{"compound": "Cr2As", "space_group": "P4/nmm", "system": "(100) surface, 8.7 Å film", "method": "MS0", "remark": "doubtful", "net moment [μB/atom]": 1.12}
{"compound": "MnB2GeO6", "space_group": "R-3", "system": "Si substituting for B, 1 in 8", "method": "DFT-r2SCAN", "substitution energy [eV]": 2.19}
{"compound": "ordered Ta₀.₅Nb₀.₅As₀.₅P₀.₅", "space_group": "P1, triclinic", "system": "Mo substituting for Nb (next to 2 As and 4 P), 1 of 12 replaced", "method": "rev-vdW-DF2", "remark": "doubtful: it includes the strain energy of another functional's geometry", "substitution energy [eV]": 1.00}
{"compound": "TiNiAl₅", "space_group": "R3m, rhombohedral", "system": "Hf substituting for Ti, 1 of 4 replaced", "method": "AM05", "density of states within about 0.4 eV of the Fermi level [states/eV per atom]": 0.522}
{"compound": "Zr₂NiSi₂", "space_group": "C2/m, monoclinic", "system": "Sb substituting for Si (4-fold site), 1 of 12 replaced", "method": "MACE-MPA-0 (machine-learned potential)", "substitution energy [eV]": 1.32}
{"compound": "Y₅TeSe₅", "space_group": "C2/m, monoclinic", "system": "(010) slab, thickness t = 8.6 Å", "method": "DFT-HSE06", "work function [eV]": 2.82}
{"compound": "ordered IrAsTe₀.₇₅Se₀.₂₅", "space_group": "R3, rhombohedral", "method": "vdW-DF-cx", "remark": "doubtful: it includes the strain energy of another functional's geometry", "energy of formation [eV/atom]": -0.42}
{"compound": "ordered In₀.₂₅Al₀.₇₅P₀.₆₂₅As₀.₃₇₅", "space_group": "P3m1, trigonal", "system": "neutral In monovacancy (next to 4 P), 64-atom simulation cell", "method": "DFT (LDA)", "remark": "doubtful: the moment doesn't fit the electron count, so bands are partly filled on this k-mesh", "net spin moment of the cell [μB]": 0.778, "largest spin moment on one atom [μB]": 0.556}